{"compound": "polar orthorhombic (Pca21) HfO2 with Al on 6.25% of the cation sites and Nb on 6.25% of the cation sites", "system": "stress-free, one Hf28Al2Nb2O64 SQS, monodomain, 1 = long axis, 3 = polarization direction with fluorite as the nonpolar reference", "method": "HSE", "remark": "not checked against measurements", "elastic constant C44 [GPa]": 91, "elastic constant C55 [GPa]": 68, "elastic constant C66 [GPa]": 115}
{"compound": "polar orthorhombic (Pca21) HfO2 with Si on 3.12% of the cation sites and Sn on 3.12% of the cation sites", "system": "stress-free, one Hf30SiSnO64 SQS, monodomain, 1 = long axis, 3 = polarization direction with fluorite as the nonpolar reference", "method": "HSE", "remark": "not checked against measurements", "elastic constant C44 [GPa]": 90, "elastic constant C55 [GPa]": 60, "elastic constant C66 [GPa]": 112}
{"compound": "polar orthorhombic (space group No. 29) ZrO2 co-substituted with La (12.5% of cation sites) and Ti (6.25% of cation sites) plus compensating O-site vacancies (3.12% of O sites)", "system": "stress-free, one Zr26La4Ti2O62 SQS, monodomain, 1 = long axis, 3 = polarization direction with fluorite as the nonpolar reference", "method": "r²SCAN", "remark": "not checked against measurements; the polar phase is strongly distorted", "elastic constant C44 [GPa]": 41, "elastic constant C55 [GPa]": 48, "elastic constant C66 [GPa]": 62}
{"compound": "ZrO2 (Pca2₁) doped with Si at 6.25% of the cation sublattice", "system": "coherently strained (001) film, -3% biaxial, disorder represented by one Zr30Si2O64 quasirandom cell, single ferroelectric domain, 1-axis long, 3-axis parallel to the fluorite-referenced polarization", "method": "r2SCAN+rVV10", "remark": "not checked against measurements", "elastic constant C44 [GPa]": 87, "elastic constant C55 [GPa]": 97, "elastic constant C66 [GPa]": 133}